{"compound": "BN", "space_group": "F-43m", "system": "Cr on B's site, charge -1, spin 2, about Cs symmetry, nucleus: N with 3 B at 1.50 to 1.51 Å and 1 Cr at 1.84 Å, 1.84 Å from the atom with the most spin", "method": "r2SCAN on HSE06 geometries", "quadrupole coupling eQVzz/h of ¹⁴N [MHz]": -1.65, "net spin on the atom (in its Voronoi cell) [electrons]": 0.024}
{"compound": "β-silicon nitride", "system": "defect pair of Hf on the Si site and Hf on the Si site, most stable configuration of each charge state", "method": "DD-r2SCAN", "remark": "not checked against measurements", "relaxation volume (charge -2, Fermi level at the valence band top) [Å³]": 24.1, "relaxation volume (charge -2, Fermi level at the conduction band bottom) [Å³]": 19.6, "slope of the formation energy with tensile biaxial strain in the (001) plane (charge -2, Fermi level at the valence band top) [meV/%]": -483, "slope of the formation energy with tensile strain under uniaxial stress along [100] (charge -2, Fermi level at the valence band top, minimum over orientations) [meV/%]": -204, "slope of the formation energy with tensile strain under uniaxial stress along [100] (charge -2, Fermi level at the valence band top, maximum over orientations) [meV/%]": -43}
{"compound": "amorphous In-Ga-Zn oxide (In:Ga:Zn = 2:1:3)", "system": "Zn atom (bonded to 4 O at 1.93 to 2.08 Å), defect-free, quenched sample 7", "method": "r2SCAN with semicore states", "remark": "such values missed their lab check; a learned potential made the glass", "quadrupole coupling C_Q of ⁶⁷Zn [MHz]": 26.6}
{"compound": "low-cristobalite SiO2(101) with 4.9 single silanol groups per square nanometre", "system": "reaction O-AlMeCl* + OH → O-AlMe(OH)* + Cl (ligand's substitution by a radical; following O-H* + AlMe2Cl → O-AlMeCl* + CH4; the grafted Al is bonded to one O and one OH of the surface), surface cell area 1.63 nm²", "method": "RPBE//r2SCAN+rVV10", "remark": "not checked against measurements", "reaction energy (from the separated reactants to the separated products) [eV]": -0.58, "reaction energy (from the separated reactants to the adsorbed products, before desorption) [eV]": -0.77, "desorption energy of the gaseous product [eV]": 0.19}
{"compound": "one additional F atom incorporated in an amorphous Ir45Ta55 matrix", "system": "individual cell, highest-lying saddle on the easiest path for long-range transport, Ta at 2.04, 2.09, 2.26 Å, zero-point vibrational energy omitted", "method": "PBEsol on rescaled r2SCAN geometries", "remark": "not checked against measurements; for H in metallic glasses such barriers are mostly above the measured ones; a learned potential made the glass", "activation energy of permeation (per atom, from F2 gas) [eV]": -0.14, "activation energy of diffusion [eV]": 2.61}
{"compound": "HfO2", "space_group": "Pca21", "system": "C on O's site next to Ti on Hf's site, charge -1, spin 1/2, on the O site with 3 Hf at a mean 2.10 Å, about C1 symmetry, nucleus: O with 3 Hf at 2.04 to 2.13 Å, 2.92 Å from the atom with the most spin", "method": "HSE06 hybrid DFT", "remark": "this charge is never the stable one; the electron may be partly the host's own", "isotropic ¹⁷O hyperfine coupling a [MHz]": -8.28, "axial ¹⁷O hyperfine coupling b (A∥ = a + 2b) [MHz]": -2.50, "quadrupole coupling eQVzz/h of ¹⁷O [MHz]": 1.84, "field-gradient asymmetry η": 0.74, "net spin on the atom (in its Voronoi cell) [electrons]": 0.015, "net s spin on the atom (in its PAW sphere) [electrons]": 0.001}
{"compound": "the reaction Me-amd* + CH3CH2OH* → HMe-amd* + CH3CH2O* on Co(0001)", "system": "HMe-amd: N,N'-dimethylacetamidine, Me-amd: N,N'-dimethylacetamidinate", "method": "RPBE//rev-vdW-DF2", "activation barrier from the separately adsorbed reactants [eV]": 0.35}
{"compound": "breaking of the Si-Ge bond in a cluster model of SiGe, Si(OH)3-Ge(GeH3)3, on reaction with OH⁻ in the aqueous phase", "system": "3 additional explicit H₂O, etchant at 1 mol L⁻¹, associative reaction path", "method": "PBE0-D3(BJ)/SMD//B3LYP-D4", "remark": "this method missed its lab check; the change with temperature is unreliable; ωB97M-V's barriers for Ge and SiGe are far above those from measured etch rates", "log10 of the Eyring rate per bond in s⁻¹ (80 °C, 1 mol/L of etchant)": 3.9}
{"compound": "Ge-O scission by H3PO4 (aqueous, Ge cluster model Ge(GeH3)3-OH)", "system": "3 additional explicit H₂O, etchant at 1 mol L⁻¹, associative reaction path", "method": "ωB97M-V/C-PCM//B3LYP-D4", "remark": "this method missed its lab check; the change with temperature is unreliable; rough, as its top isn't a saddle", "log10 of the Eyring rate per bond in s⁻¹ (80 °C, 1 mol/L of etchant)": 1.6, "log10 of the Eyring rate per bond in s⁻¹ (160 °C, 1 mol/L of etchant)": 1.9}
{"compound": "bare α-Al2O3(1-102)", "system": "ordered monolayer of the thiol C8H18S (R-SH → RS* + H*, R = octyl, H* on a surface anion), 4.11 molecules per nm², 1 per cell", "method": "r2SCAN+rVV10 on rev-vdW-DF2 geometries", "remark": "this kind of calculation missed its lab check; such changes were mostly too negative", "change in work function on coating (the step in the vacuum level, with no band bending) [eV]": 0.32}
{"compound": "the second intermediate in the aqueous cleavage of the Zr-O bond of ZrF3-OSi(OH)3 (a cluster model of a silicate of Zr) by HF", "system": "3 further explicit waters, etchant at 1 mol/L, a path on which the metal first binds the new group; at this point: with the bond whole and a new group other than water on the metal", "method": "B3LYP-D4/C-PCM", "Zr-O distance (bond to the leaving group) [Å]": 2.297}
{"compound": "the reaction CHNH2* → NH2* + CH* on Al/Ru-terminated RuAl(110)", "method": "harmonic transition-state theory on r2SCAN+rVV10//rev-vdW-DF2", "remark": "the same calculation in rev-vdW-DF2 missed its lab check on barriers; the slab's lower magnetic state isn't used", "log10 of the forward rate constant in s⁻¹ (200 °C)": 9.6, "log10 of the forward rate constant in s⁻¹ (300 °C)": 10.3, "log10 of the forward rate constant in s⁻¹ (400 °C)": 10.8, "log10 of the backward rate constant in s⁻¹ (300 °C, per site at unit coverages)": 2.2}
{"compound": "H elimination from cyclo[C(CH3)(SiH3)CHCHCHCH]* to cyclo[C(CH3)(SiH2)CHCHCHCH]* + H* on HfSi(210) with Si termination (axes b < c < a)", "method": "rev-vdW-DF2", "remark": "this method missed its lab check", "activation barrier from the adsorbed reactant [eV]": 0.14, "energy of the transition state relative to the gas-phase reactant [eV]": -1.84}
{"compound": "solution-phase oxidation by HO2⁻ of the Si–Si linkage in SiF3–SiH2F (a cluster mimicking silicon, with water as solvent)", "system": "3 more waters included explicitly, 1 mol dm⁻³ etchant, oxidation proceeds stepwise", "method": "LC-ωPBE-D3(BJ)/SMD//B3LYP-D4", "remark": "this method missed its lab check", "Gibbs energy barrier at 25 °C (largest rise from the reactants or any minimum reached first) [kJ/mol]": 68.4, "log10 of the Eyring rate per bond in s⁻¹ (25 °C, 1 mol/L of etchant)": 0.8}
{"compound": "H-terminated AlN(0001)-(2×2) with N adatoms", "system": "reaction CH3(g) + H* → CH4(g) (abstraction by a radical) at a surface N adatom, surface cell area 1.00 nm²", "method": "transition-state theory on HSE06-D3(BJ)//r2SCAN+rVV10", "remark": "r2SCAN+rVV10 missed its lab check on barriers; a higher saddle may lie on the way; the barrier may be largely the molecule's release from another site", "log10 of the rate of crossing the barrier in s⁻¹ (from the gas at 1 Torr, per free site, 1100 °C)": 2.3, "log10 of the rate of crossing the barrier in s⁻¹ (from the gas at 1 Torr, per free site, 1350 °C)": 2.7, "log10 of the rate of crossing the barrier in s⁻¹ (from the gas at 1 Torr, per free site, 1600 °C)": 3.0}
{"compound": "W(110)-(2×1)-O (θ = 1/2, 3-fold hollow sites)", "system": "N atom (in H3N2; bonded to H and N, and to 2 W of the surface) of the adsorbed product of the step N2H4 → NHNH2* + H* (N2H4 dissociates at a bond to H), adsorbate coverage of 0.88 per nm²", "method": "PBEsol ΔSCF on r2SCAN+rVV10 geometries", "remark": "its lab check passed, but had no case like this; the product may have lower forms", "core-level N 1s binding energy (from the Fermi level, calibrated to one measured line) [eV]": 399.67}
{"compound": "substitutional Mn on the Al site at the coincidence-site interface of Al-terminated θ-CuAl2(001) and TiN(001)", "system": "0.72 nm² of interface per solute atom, surface cell ratio 1:4, relative rotation 0°, residual TiN strain 0.3% / 0.3%", "method": "DFT (PBEsol)", "remark": "not checked against measurements; an idealized interface, with no sites tried inside the TiN", "segregation energy from a substitutional site in bulk CuAl2 (negative if bound) (most stable site) [eV]": -0.33}
{"compound": "BP:Ge (F-43m, [Ge] = 1.3×10²¹ cm⁻³, 3.12% of the P sublattice)", "system": "without spin-orbit coupling, periodic arrangement of neutral dopant atoms, undoped bulk r2SCAN cell dimensions", "method": "TASK on r2SCAN geometries", "remark": "not checked against measurements", "shift on doping of the lowest level into which the conduction band edge splits [eV]": 0.068, "spectral weight of the lowest level into which the conduction band edge splits [%]": 89, "shift on doping of the second-lowest level into which the conduction band edge splits [eV]": 0.217, "spectral weight of the second-lowest level into which the conduction band edge splits [%]": 9}
{"compound": "zinc-blende aluminum phosphide", "space_group": "F-43m", "system": "B on the P site, charge q = 0, 2S = 2, n_def = 1×10²⁰ cm⁻³", "method": "PBEsol (partly with r2SCAN force constants) + T-matrix and Boltzmann transport", "remark": "the same calculation in r2SCAN missed its lab check; leaves out scattering by the defect's spin or reorientation; rough, as its electronic state depends on the k-points", "reduction of the lattice thermal conductivity at 300 K [%]": 58, "added thermal resistivity at 300 K [m K/kW]": 17}
{"compound": "PH adsorbed on Mo/Si-terminated tetragonal MoSi2(110)", "method": "r2SCAN+rVV10//rev-vdW-DF2", "remark": "the same calculation in rev-vdW-DF2 missed its lab check", "formation energy (against PH3(g) and H2(g)) [eV]": -1.38}
{"compound": "layer of N adatoms on the (100) surface of Rh", "system": "1.16 nm² surface supercell", "method": "rev-vdW-DF2", "remark": "the surface itself rearranges", "work function (8.6 per nm²) [eV]": 5.64, "mean Bader charge per adsorbate (8.6 per nm²) [e]": -0.75, "work function (10.3 per nm²) [eV]": 5.89, "mean Bader charge per adsorbate (10.3 per nm²) [e]": -0.71, "work function (12.0 per nm²) [eV]": 6.04, "mean Bader charge per adsorbate (12.0 per nm²) [e]": -0.72}
{"compound": "clean GaN(10-10)", "system": "C atom (bonded to 3 H and Al; one of 2 alike) of intact adsorbed AlMe2Cl, adsorbate coverage of 1.01 per nm²", "method": "r2SCAN ΔSCF on r2SCAN+rVV10 geometries", "remark": "not checked against measurements; at best metastable, as a reacted form is lower", "core-level C 1s binding-energy shift (relative to C bonded to 3 H and Al in gaseous AlMe2Cl) [eV]": -2.08, "initial-state part of the C 1s shift (relative to C bonded to 3 H and Al in gaseous AlMe2Cl) [eV]": -0.67, "final-state (screening) part of the C 1s shift (relative to C bonded to 3 H and Al in gaseous AlMe2Cl) [eV]": -1.41}
{"compound": "palladium cluster (n = 4) on a monolayer MoSe2 support", "system": "lowest-energy structure found, unreacted with the surface", "method": "rev-vdW-DF2", "remark": "the same calculation in r2SCAN+rVV10 missed its lab check", "binding energy per atom against isolated adatoms (positive if bound) [eV]": 0.26, "energy to detach one atom as an isolated adatom [eV]": 0.53, "energy per atom relative to the bulk metal [eV]": 1.59, "binding energy per atom against free atoms (positive if bound) [eV]": 2.43, "energy to split into adsorbed clusters of 2 and 2 atoms [eV]": 0.86}
{"compound": "β-gallium(III) oxide", "space_group": "C2/m", "system": "defect pair of Zn on the Ga site and Hf on the Ga site, charge 0, on the Ga site with 6 O at 1.94 to 2.07 Å, atom: Hf with 6 O at 1.97 to 2.19 Å, part of the defect", "method": "PBEsol ΔSCF on r2SCAN geometries", "remark": "such values missed their lab check, which had only other elements; the frozen core may make Hf's shifts 10 to 20% too large", "core-level Hf 4f binding-energy shift (relative to Hf on Ga's site at charge +1) [eV]": -0.54}
{"compound": "amorphous In-Ga-Zn oxide (In:Ga:Zn = 10:1:1)", "system": "O atom (neighbours In at 2.16 Å (which has 5 O), In at 2.18 Å (5 O), Zn at 2.22 Å (5 O), In at 2.29 Å (6 O); 2.15 Å from the defect) at an O vacancy (charge +2; the missing O was bonded to 2 In and 1 Zn; nearest metals Zn at 1.7 Å, In at 2.5 Å, In at 2.6 Å, In at 3.4 Å and In at 3.5 Å)", "method": "HSE06 ΔSCF on r2SCAN geometries", "remark": "not checked against measurements; a learned potential made the glass; without the cell's charged background, about 0.2 eV higher per unit of positive charge", "core-level O 1s binding-energy shift (relative to its element's mean in the defect-free film) [eV]": 0.47}
{"compound": "zinc-blende GaAs", "space_group": "F-43m", "system": "Se on As's site next to a vacancy of Ga, in its lowest form at each charge", "method": "r2SCAN meta-GGA", "remark": "the spin is unsure", "transition level above valence band (0/-1) [eV]": 0.14, "pressure coefficient of the transition level's height above the valence band (0/-1) [meV/GPa]": -9, "pressure coefficient of the transition level's depth below the conduction band (0/-1) [meV/GPa]": 119}
{"compound": "aqueous cleavage of the Si-O bond of SiH(CH3)2-OSiH3 (a cluster model of a silylated oxide or low-k film) by HF with H3O⁺", "system": "3 more waters included explicitly, 1 mol dm⁻³ etchant with its components already associated, proceeds directly with no adduct", "method": "ωB97M-V/SMD//B3LYP-D4", "remark": "this method missed its lab check", "electronic energy of the reactant complex relative to the separated reactants [kJ/mol]": -30.8, "electronic energy of the transition state relative to the separated reactants (Si-F forms, Si-O breaks and 2 H transfers) [kJ/mol]": 14.8, "electronic energy of the product complex relative to the separated reactants [kJ/mol]": -47.1}
{"compound": "extra Y atom in organosilicate glass (SiCOH) with CH2 as a quarter of its bridges", "system": "mean over the most stable site of each cell", "method": "DD-PBE0 on r2SCAN geometries", "remark": "not checked against measurements; the glass is a bond-switching model", "transition level above valence band (+3/+1) [eV]": 3.21, "transition level above valence band (+1/0) [eV]": 6.34}
{"compound": "ordered AlSb0.125As0.875", "space_group": "F-43m", "system": "S on the Sb site, atomically ordered alloy", "method": "HSE06 + a hydrogenic model with r2SCAN's band mass", "remark": "this method missed its lab check", "transition level above valence band (+1/0) [eV]": 1.63, "transition level below conduction band (+1/0) [eV]": 0.03}
{"compound": "pristine (111) facet of Ag", "system": "ordered monolayer of the carboxylic acid C13H23F3O2 (R-COOH → RCOO* + ½ H2, R = 12,12,12-trifluorododecyl), grafting density 3.97 molecules/nm², 2 per simulation cell", "method": "rev-vdW-DF2", "remark": "this kind of calculation missed its lab check; such tilts were far too large", "mean tilt of the tails from the surface normal [degrees]": 44}
{"compound": "V_O carrying 2 extra F atoms near the amorphous Al2O3/orthorhombic Hf0.5Zr0.5O2(100) interface", "system": "distance from interface 1 into the amorphous Al2O3: 0.7 Å", "method": "r2SCAN meta-GGA", "remark": "one site in one model; not checked against measurements", "binding energy (positive if bound) relative to 2 free F atoms (charge +1 before and after) [eV]": 9.39, "binding energy (positive if bound) relative to 2 free F atoms (charge 0 before and after) [eV]": 12.84, "binding energy (positive if bound) relative to 2 free F atoms (Fermi level at the CBM of orthorhombic Hf0.5Zr0.5O2) [eV]": 12.84}
{"compound": "gas-phase silylation Cu(iPr-amd) + SiHCl3 → Cu(SiCl3) + HiPr-amd", "system": "HiPr-amd: N,N'-diisopropylacetamidine, iPr-amd: N,N'-diisopropylacetamidinate", "method": "ωB97X-D3(BJ)", "Cu-Si distance (new bond in the first product) [Å]": 2.23, "Cu-Si Mayer bond order (new bond in the first product)": 1.04, "Hirshfeld charge on the Cu in the first product [e]": 0.30, "H-N distance (new bond in the second product) [Å]": 1.01, "H-N Mayer bond order (new bond in the second product)": 0.98}